Compound, Case, Method, Remark, Result
amorphous Al2O3 with 7.2 OH/nm², "reaction O-[C4H12NSi]* + Hf(NMe2)4 → O-Hf(NMe2)3* + [C4H12NSi]NMe2 (Hf(NMe2)4 = tetrakis(dimethylamido)hafnium) at a full inhibitor layer of bis(dimethylamino)dimethylsilane (bound by SiMe2(NMe2)2 + H* → SiC4H12N* + C2H7N; 1.8 per nm²), less one molecule per cell,, 1.11 nm² cell, gas at 10 Pa", transition-state theory on ωB97M-V//r2SCAN+rVV10, "not checked against measurements; crowded by its periodic images; from a constrained structure, not a true saddle; one patch of a glass that a learned potential made; the slab has a lower form; with estimated vibrations", "log10 of the net rate per site in s⁻¹ at 150 °C, ignoring competing reactions -4.2; log10 of the net rate per site in s⁻¹ at 250 °C, ignoring competing reactions -4.3; log10 of the net rate per site in s⁻¹ at 350 °C, ignoring competing reactions -4.5"
amorphous TiO2 with 4.1 OH per nm², "reaction C4H12NSi* + H2 → C4H13NSi + H* at a full inhibitor layer of bis(dimethylamino)dimethylsilane (bound by SiMe2(NMe2)2 + H* → SiC4H12N* + C2H7N; 2.0 per nm²), 1.46 nm² cell, gas at 10 Pa", transition-state theory on HSE06-D3(BJ)//r2SCAN+rVV10, r2SCAN+rVV10 missed its lab check on layers' densities and losses; one patch of a glass that a learned potential made; the loss may only thin the layer; the saddle covers only part of the step; with estimated vibrations, "log10 of the net rate per site in s⁻¹ at 150 °C, ignoring competing reactions -22.1; log10 of the net rate per site in s⁻¹ at 250 °C, ignoring competing reactions -17.5; log10 of the net rate per site in s⁻¹ at 350 °C, ignoring competing reactions -14.4; log10 of the net rate per site in s⁻¹ at 450 °C, ignoring competing reactions -12.1"
clean (001) surface of C54-TiSi2, "reaction [C4H9O3P]H* + Hf(NMe2)4 → [C4H9O3P]Hf(NMe2)3* + HNMe2 (Hf(NMe2)4 = tetrakis(dimethylamido)hafnium) at a full inhibitor layer of butylphosphonic acid (bound by BuPO3H2 → PC4H10O3* + H*; 3.8 per nm²), less one molecule per cell,, 1.57 nm² cell, gas at 10 Pa", transition-state theory on rev-vdW-DF2//r2SCAN+rVV10, "not checked against measurements; a chelated product may be lower; from a constrained structure, not a true saddle; the slab has a lower form; the true top may be higher; with estimated vibrations", "log10 of the net rate per site in s⁻¹ at 150 °C, ignoring competing reactions -4.4; log10 of the net rate per site in s⁻¹ at 250 °C, ignoring competing reactions -4.9; log10 of the net rate per site in s⁻¹ at 350 °C, ignoring competing reactions -5.2"
clean TiN (100) facet, "reaction [C6H18NSi2]* + Ru(EtCp)2 → EtCp* + [C6H18NSi2]Ru(EtCp) (Ru(EtCp)2 = bis(ethylcyclopentadienyl)ruthenium) at a full inhibitor layer of hexamethyldisilazane (bound by SiMe3(NHSiMe3) → Si2C6H18N* + ½ H2; 1.7 per nm²), 1.78 nm² cell, gas at 10 Pa", transition-state theory on r2SCAN+rVV10, "not checked against measurements; from a constrained structure, not a true saddle; its electronic state is in doubt; the final products' energy is unknown; with estimated vibrations", "log10 of the net rate per site in s⁻¹ at 150 °C, ignoring competing reactions -64.2; log10 of the net rate per site in s⁻¹ at 250 °C, ignoring competing reactions -52.1; log10 of the net rate per site in s⁻¹ at 350 °C, ignoring competing reactions -43.8"
bare W(110) slab, "reaction [S]* + SiH2(NEt2)2 → NEt2* + [S]SiH2(NEt2) (SiH2(NEt2)2 = bis(diethylamino)silane) at a full inhibitor layer of butanethiol (bound by BuSH → C4H9* + S* + ½ H2; 2.7 per nm²), 1.48 nm² cell, gas at 10 Pa", transition-state theory on optB88-vdW//r2SCAN+rVV10, "not checked against measurements; from a constrained structure, not a true saddle; the final products' energy is unknown; with estimated vibrations", "log10 of the net rate per site in s⁻¹ at 150 °C, ignoring competing reactions -25.8; log10 of the net rate per site in s⁻¹ at 250 °C, ignoring competing reactions -21.6; log10 of the net rate per site in s⁻¹ at 350 °C, ignoring competing reactions -18.7"
bare Ru(0001) slab, "reaction Ru(EtCp)(NC4H4) → C11H12NRu* + H* (by C-H scission; Ru(EtCp)(NC4H4) = (ethylcyclopentadienyl)(pyrrolyl)ruthenium) at a full inhibitor layer of butanethiol (bound by BuSH → C4H9S* + ½ H2; 5.7 per nm²), less one molecule per cell,, 1.57 nm² cell, gas at 10 Pa", transition-state theory on optB88-vdW//r2SCAN+rVV10, not checked against measurements; an unconfirmed saddle; assumes that the H is carried off; with estimated vibrations, "log10 of the net rate per site in s⁻¹ at 150 °C, ignoring competing reactions -7.0; log10 of the net rate per site in s⁻¹ at 250 °C, ignoring competing reactions -6.0; log10 of the net rate per site in s⁻¹ at 350 °C, ignoring competing reactions -5.2"
amorphous SiO2 with 4.1 OH/nm², "reaction O-[C3H9Si]* + MoO2Cl2 → O-MoO2Cl* + [C3H9Si]Cl at a full inhibitor layer of (dimethylamino)trimethylsilane (bound by SiMe3(NMe2) + H* → SiC3H9* + C2H7N; 2.8 per nm²), less one molecule per cell,, 1.45 nm² cell, gas at 10 Pa", transition-state theory on HSE06-D3(BJ)//r2SCAN+rVV10, not checked against measurements; one patch of a glass that a learned potential made; the slab has a lower form; with estimated vibrations, "log10 of the net rate per site in s⁻¹ at 250 °C, ignoring competing reactions -9.6; log10 of the net rate per site in s⁻¹ at 400 °C, ignoring competing reactions -7.5; log10 of the net rate per site in s⁻¹ at 550 °C, ignoring competing reactions -6.1"
amorphous HfO2 with 6.7 OH/nm², "reaction O-H* + Hf(NMe2)4 → O-Hf(NMe2)3* + HNMe2 (Hf(NMe2)4 = tetrakis(dimethylamido)hafnium) at a full inhibitor layer of iodoethane (bound by EtI → C2H5* + I*; 1.7 per nm²), 1.19 nm² cell, gas at 10 Pa", transition-state theory on r2SCAN+rVV10, not checked against measurements; crowded by its periodic images; one patch of a glass that a learned potential made; other bonds change too; with estimated vibrations, "log10 of the net rate per site in s⁻¹ at 150 °C, ignoring competing reactions 4.1; log10 of the net rate per site in s⁻¹ at 250 °C, ignoring competing reactions 4.1; log10 of the net rate per site in s⁻¹ at 350 °C, ignoring competing reactions 4.0"
bare Mo(110) slab, "reaction PhPO3H2 → C6H6O3P* + H* (by C-H scission; PhPO3H2 = phenylphosphonic acid), 1.12 nm² cell, gas at 10 Pa", transition-state theory on rev-vdW-DF2//r2SCAN+rVV10, this method missed its lab check on sticking probabilities; assumes that the H is carried off; with estimated vibrations, "log10 of the net rate per site in s⁻¹ at 150 °C, ignoring competing reactions 4.1; log10 of the net rate per site in s⁻¹ at 250 °C, ignoring competing reactions 4.3; log10 of the net rate per site in s⁻¹ at 350 °C, ignoring competing reactions 4.2; log10 of the net rate per site in s⁻¹ at 450 °C, ignoring competing reactions 4.2"
"Si(100)-(2×1), with one H on each dimer atom", "reaction Si-H* + MoCl5 → Si-MoCl4* + HCl at a full inhibitor layer of butylphosphonic acid (bound by BuPO3H2 + H* → PC4H10O3* + H2; 5.1 per nm²), 1.18 nm² cell, gas at 10 Pa", transition-state theory on optB88-vdW//r2SCAN+rVV10, "not checked against measurements; a surface atom is drawn up, over an unknown barrier; from a constrained structure, not a true saddle; its electronic state is in doubt; other bonds change too; the final products' energy is unknown; with estimated vibrations", "log10 of the net rate per site in s⁻¹ at 250 °C, ignoring competing reactions -31.4; log10 of the net rate per site in s⁻¹ at 400 °C, ignoring competing reactions -24.4; log10 of the net rate per site in s⁻¹ at 550 °C, ignoring competing reactions -19.9"
amorphous Ta2O5 with 4.7 OH/nm², "reaction O-[C3H9Si]* + Hf(NMe2)4 → O-Hf(NMe2)3* + [C3H9Si]NMe2 (Hf(NMe2)4 = tetrakis(dimethylamido)hafnium) at a full inhibitor layer of (dimethylamino)trimethylsilane (bound by SiMe3(NMe2) + H* → SiC3H9* + C2H7N; 3.9 per nm²), 1.27 nm² cell, gas at 10 Pa", transition-state theory on r2SCAN+rVV10, "not checked against measurements; from a constrained structure, not a true saddle; one patch of a glass that a learned potential made; the final products' energy is unknown; the slab has a lower form; with estimated vibrations", "log10 of the net rate per site in s⁻¹ at 150 °C, ignoring competing reactions -38.9; log10 of the net rate per site in s⁻¹ at 250 °C, ignoring competing reactions -32.8; log10 of the net rate per site in s⁻¹ at 350 °C, ignoring competing reactions -28.6"
"hydroxylated ZrO2(-111) in the monoclinic phase, with 4.5 bridging OH/nm²", "reaction O-H* + HfCp(OMe)3 → O-Hf(C5H5)(OMe)2* + MeOH (HfCp(OMe)3 = (cyclopentadienyl)trimethoxohafnium), 1.33 nm² cell, gas at 10 Pa", transition-state theory on rev-vdW-DF2//r2SCAN+rVV10, this method missed its lab check on sticking probabilities; a lower path may exist; includes a rearrangement of the surface; with estimated vibrations, "log10 of the net rate per site in s⁻¹ at 150 °C, ignoring competing reactions 0.3; log10 of the net rate per site in s⁻¹ at 250 °C, ignoring competing reactions 2.4; log10 of the net rate per site in s⁻¹ at 350 °C, ignoring competing reactions 3.7; log10 of the net rate per site in s⁻¹ at 450 °C, ignoring competing reactions 4.0"
"hydroxylated rutile SnO2(110), with 4.7 terminal OH and 4.7 bridging OH per nm²", "reaction O-H* + SiMe3(NMe2) → O-SiMe3* + HNMe2 (SiMe3(NMe2) = (dimethylamino)trimethylsilane), 1.29 nm² cell, gas at 10 Pa", transition-state theory on r2SCAN+rVV10, "this method missed its lab check on sticking probabilities; a lower path may exist; a lower, reacted state exists; sensitive to the slab's thickness", "log10 of the net rate per site in s⁻¹ at 150 °C, ignoring competing reactions -3.4; log10 of the net rate per site in s⁻¹ at 250 °C, ignoring competing reactions -3.2; log10 of the net rate per site in s⁻¹ at 350 °C, ignoring competing reactions -3.0; log10 of the net rate per site in s⁻¹ at 450 °C, ignoring competing reactions -2.9"
bare Cu(111) slab, "reaction HfCp(NMe2)3 → C11H22HfN3* + H* (by C-H scission; HfCp(NMe2)3 = (cyclopentadienyl)tris(dimethylamido)hafnium) at a full inhibitor layer of benzenethiol (bound by PhSH → C6H5S* + ½ H2; 5.4 per nm²), 1.48 nm² cell, gas at 10 Pa", transition-state theory on r2SCAN+rVV10, "not checked against measurements; a surface atom is drawn up, over an unknown barrier; from a constrained structure, not a true saddle; its electronic state is in doubt; the final products' energy is unknown; with estimated vibrations", "log10 of the net rate per site in s⁻¹ at 150 °C, ignoring competing reactions -40.5; log10 of the net rate per site in s⁻¹ at 250 °C, ignoring competing reactions -33.3; log10 of the net rate per site in s⁻¹ at 350 °C, ignoring competing reactions -28.3"
Ge(100)-(2×1) with H-Ge-Ge-H surface dimers (one H per dimer atom), "reaction SiH4 → SiH3* + H*, 1.28 nm² cell, gas at 10 Pa", transition-state theory on r2SCAN+rVV10, "this method missed its lab check on sticking probabilities; the product can fall back, so it assumes a further step that takes 1 s; with estimated vibrations", "log10 of the net rate per site in s⁻¹ at 150 °C, ignoring competing reactions -18.3; log10 of the net rate per site in s⁻¹ at 250 °C, ignoring competing reactions -14.2; log10 of the net rate per site in s⁻¹ at 350 °C, ignoring competing reactions -11.4; log10 of the net rate per site in s⁻¹ at 450 °C, ignoring competing reactions -9.9"
"model native oxide of Mo: a-MoO3, 4.1 OH nm⁻²", "reaction MoO2Br2 → MoO2Br* + Br*, 1.46 nm² cell, gas at 10 Pa", transition-state theory on HSE06-D3(BJ)//r2SCAN+rVV10, "r2SCAN+rVV10 missed its lab check on sticking probabilities; from a constrained structure, not a true saddle; one patch of a glass that a learned potential made; the product can fall back, so it assumes a further step that takes 1 s; with estimated vibrations", "log10 of the net rate per site in s⁻¹ at 150 °C, ignoring competing reactions -8.8; log10 of the net rate per site in s⁻¹ at 250 °C, ignoring competing reactions -9.8; log10 of the net rate per site in s⁻¹ at 350 °C, ignoring competing reactions -10.5; log10 of the net rate per site in s⁻¹ at 450 °C, ignoring competing reactions -11.0"
amorphous Si3N4 with 4.3 NH2 and 4.3 NH per nm², "reaction CF3C2H4SH → C3H4F3S* + H* (by S-H scission, opening one of the surface's Si-N bonds), 1.16 nm² cell, gas at 10 Pa", transition-state theory on HSE06-D3(BJ)//r2SCAN+rVV10, "r2SCAN+rVV10 missed its lab check on sticking probabilities; its edge-sharing tetrahedra may be unusually reactive; one patch of a glass that a learned potential made; the product can fall back, so it assumes a further step that takes 1 s; the slab has a lower form; with estimated vibrations", "log10 of the net rate per site in s⁻¹ at 150 °C, ignoring competing reactions -8.8; log10 of the net rate per site in s⁻¹ at 250 °C, ignoring competing reactions -10.0; log10 of the net rate per site in s⁻¹ at 350 °C, ignoring competing reactions -10.8; log10 of the net rate per site in s⁻¹ at 450 °C, ignoring competing reactions -11.3"
bare Pt(111) slab, "reaction MoCp2H2 → MoH(C5H5)2* + H* (MoCp2H2 = bis(cyclopentadienyl)dihydridomolybdenum), 1.07 nm² cell, gas at 10 Pa", transition-state theory on rev-vdW-DF2//r2SCAN+rVV10, this method missed its lab check on sticking probabilities; assumes that the H is carried off; its electronic state is in doubt; the adsorbed molecule has a nearly broken bond; with estimated vibrations, "log10 of the net rate per site in s⁻¹ at 150 °C, ignoring competing reactions 2.7; log10 of the net rate per site in s⁻¹ at 250 °C, ignoring competing reactions 4.1; log10 of the net rate per site in s⁻¹ at 350 °C, ignoring competing reactions 4.1; log10 of the net rate per site in s⁻¹ at 450 °C, ignoring competing reactions 4.1"